Calculated properties

Crystal & Symmetry & Case & Theory & Volume per atom [Å^3/atom] \\
\hline
Zr2NbN3 & P-3m1 & -2% biaxial strain in the (0001) plane & PET-MAD-S 1.6 (machine-learned potential) & 12 \\
IrNi3GeSi3 & Pm & -0.75% (001) biaxial strain & PET-MAD-S 1.6 (machine-learned potential) & 13 \\